{"formula": "additional O atom in a-TaB2", "case": "mean across simulation cells, at the energetically most favorable site", "xc": "r²SCAN", "remark": "a most stable site has a host atom moved to another place, and a lower one may have been missed; a learned potential made the glass", "distance from O to the nearest host atom [Å]": 1.47, "coordination number of O": 4}